Computed values

- the gas-phase ligand exchange SiH2I2 + AlI3 → SiHI3 + AlHI2: PBE0-D3(BJ)//ωB97X-D3(BJ) (remark: not checked against measurements; the saddle lies below the separated products) activation enthalpy at 298 K (from separated reactants, singlet path) 49.6 kJ/mol
- gas-phase protolysis MoO2(acac)2 + HCOOH → MoO2(HCOO)(acac) + Hacac, Hacac: acetylacetone (enol), acac: acetylacetonate: PBE0-D3(BJ)//ωB97X-D3(BJ) (remark: the same calculation in ωB97M-V missed its lab check on activation energies; the saddle lies below the separated products) activation enthalpy at 298 K (from separated reactants, singlet path) -15.0 kJ/mol
- gas-phase protolysis WHCp2(OH) + H2O → WCp2(OH)2 + H2: PBE0-D3(BJ)//ωB97X-D3(BJ) (remark: the same calculation in ωB97M-V missed its lab check on activation energies) activation enthalpy at 298 K (from separated reactants, singlet path) 181.1 kJ/mol
- bimolecular gas-phase exchange MoOCl3 + Zn(C2H5)2 → MoO(C2H5)Cl2 + Zn(C2H5)Cl: PW6B95-D3(BJ)//ωB97X-D3(BJ) (remark: not checked against measurements; a lower saddle may exist) activation enthalpy at 298 K (from separated reactants, doublet path) -21.9 kJ/mol
- protolytic elimination of CH4 from Al(CH3)3 + CH3CH2OH to form Al(CH3CH2O)(CH3)2 in the gas phase: r2SCAN-D4//ωB97X-D3(BJ) (remark: the same calculation in ωB97M-V missed its lab check on activation energies) activation enthalpy at 298 K (from separated reactants, singlet path) -41.5 kJ/mol
- gas-phase abstraction Ni(Me-amd)2 + OH → Ni(CH3NC(CH2)NCH3)(Me-amd) + H2O, Me-amd: N,N'-dimethylacetamidinate: r2SCAN-D4//ωB97X-D3(BJ) (remark: the same calculation in ωB97M-V missed its lab check on activation energies; the saddle lies below the separated products) activation enthalpy at 298 K (from separated reactants, doublet path) -119.2 kJ/mol
- protolytic elimination of CH4 from SiCl2(CH3)2 + HCl to form SiCl3CH3 in the gas phase: PBE0-D3(BJ)//ωB97X-D3(BJ) (remark: the same calculation in ωB97M-V missed its lab check on activation energies) activation enthalpy at 298 K (from separated reactants, singlet path) 168.8 kJ/mol
- bimolecular gas-phase exchange VOCl3 + SiH(CH3)3 → VH(O)Cl2 + SiCl(CH3)3: CCSD(T)//ωB97X-D3(BJ) (remark: not checked against measurements; its basis overbinds saddles with such heavy atoms, so the barrier is probably too low) activation enthalpy at 298 K (from separated reactants, singlet path) 72.4 kJ/mol
- the gas-phase protolysis HfH(CH3O)3 + H2 → HfH2(CH3O)2 + CH3OH: r2SCAN-D4//ωB97X-D3(BJ) (remark: the same calculation in ωB97M-V missed its lab check on activation energies; the saddle lies below the separated products) activation enthalpy at 298 K (from separated reactants, singlet path) 124.3 kJ/mol
- protolytic elimination of HCl from MoHCl3 + H2 to form MoH2Cl2 in the gas phase: PBE0-D3(BJ)//ωB97X-D3(BJ) (remark: the same calculation in ωB97M-V missed its lab check on activation energies; the saddle lies below the separated products) activation enthalpy at 298 K (from separated reactants, triplet path) 115.7 kJ/mol
- the gas-phase protolysis WH(O)F3 + H2 → WH2(O)F2 + HF: r2SCAN-D4//ωB97X-D3(BJ) (ωB97X-V for some structures) (remark: the same calculation in ωB97M-V missed its lab check on activation energies) activation enthalpy at 298 K (from separated reactants, singlet path) 147.5 kJ/mol
- protolytic elimination of CH3OH from TaH(CH3O)4 + H2 to form TaH2(CH3O)3 in the gas phase: PW6B95-D3(BJ)//ωB97X-D3(BJ) (remark: the same calculation in ωB97M-V missed its lab check on activation energies; the saddle lies below the separated products) activation enthalpy at 298 K (from separated reactants, singlet path) 122.3 kJ/mol
- the gas-phase protolysis Si(CH3)3(OCH3) + CH3OH → Si(CH3)2(OCH3)2 + CH4: r2SCAN-D4//ωB97X-D3(BJ) (remark: the same calculation in ωB97M-V missed its lab check on activation energies) activation enthalpy at 298 K (from separated reactants, singlet path) 149.6 kJ/mol
- abstraction reaction Ga(C2H5)3 + CH3 → Ga(CH3CH)(C2H5)2 + CH4 in the gas phase: r2SCAN-D4//ωB97X-D3(BJ) (remark: the same calculation in ωB97M-V missed its lab check on activation energies) activation enthalpy at 298 K (from separated reactants, doublet path) 21.7 kJ/mol
- reaction MoO2I2 + CH3CH(CH3)OH → MoO2(CH3CH(CH3)O)I + HI in the gas phase: ωB97M-V//ωB97X-D3(BJ) (remark: this method missed its lab check on activation energies) activation enthalpy at 298 K (from separated reactants, singlet path) 29.2 kJ/mol
- gas-phase protolysis RuCp2 + HBr → RuCpBr + CpH: ωB97M-V//ωB97X-D3(BJ) (remark: this method missed its lab check on activation energies; the saddle lies below the separated products) activation enthalpy at 298 K (from separated reactants, singlet path) 135.0 kJ/mol
- protolytic elimination of HBr from SiBr2I2 + HI to form SiBrI3 in the gas phase: ωB97M-V//ωB97X-D3(BJ) (remark: this method missed its lab check on activation energies) activation enthalpy at 298 K (from separated reactants, singlet path) 175.9 kJ/mol
- protolytic elimination of HF from RuF5 + HI to form RuF4I in the gas phase: PBE0-D3(BJ)//ωB97X-D3(BJ) (remark: the same calculation in ωB97M-V missed its lab check on activation energies) activation enthalpy at 298 K (from separated reactants, quartet path) -61.8 kJ/mol
- the gas-phase insertion SiH3N(CH3)2 + SiHCl → CH3N(CH3)SiH2SiH2Cl: PBE0-D3(BJ)//ωB97X-D3(BJ) (remark: the same calculation in ωB97M-V missed its lab check on activation energies) activation enthalpy at 298 K (from separated reactants, singlet path) -53.6 kJ/mol
- reaction InF3(g) + SiH2Cl2(g) → In(SiHCl2)F2(g) + HF(g): r2SCAN-D4//ωB97X-D3(BJ) (remark: not checked against measurements) activation enthalpy at 298 K (from separated reactants, singlet path) 69.4 kJ/mol
- gas-phase ligand exchange Cu(iPr-amd) + SiCl4 → CuCl + SiCl3N(C(CH3)(NCH(CH3)2))(CH(CH3)2), iPr-amd: N,N'-diisopropylacetamidinate: PW6B95-D3(BJ)//ωB97X-D3(BJ) (remark: not checked against measurements) activation enthalpy at 298 K (from separated reactants, singlet path) -9.0 kJ/mol
- abstraction reaction RuCl4 + CH3 → RuCl3 + CH3Cl in the gas phase: ωB97M-V//ωB97X-D3(BJ) (remark: this method missed its lab check on activation energies; a ground state's spin is unsure) activation enthalpy at 298 K (from separated reactants, quartet path) -40.8 kJ/mol
- gas-phase oxidative addition Pt(acac)2 + N2H4 → Pt(acac)2(NH2)2, acac: acetylacetonate: PBE0-D3(BJ)//ωB97X-D3(BJ) (remark: the same calculation in ωB97M-V missed its lab check on activation energies; spin-contaminated) activation enthalpy at 298 K (from separated reactants, singlet path) 231.0 kJ/mol
- gas-phase reaction Ru(C2H5)Cp(CO)2 + Si(NH2)(OSiH3)3 → Ru(NH2)Cp(CO)2 + Si(OSiH3)3(CH2CH3), second reactant: a molecular model of an amino group on oxide; surface modeled: silicon oxynitride: PBE0-D3(BJ)//ωB97X-D3(BJ) (remark: not checked against measurements; part of the path wasn't followed, so the barrier may be higher) activation enthalpy at 298 K (from separated reactants, singlet path) 240.2 kJ/mol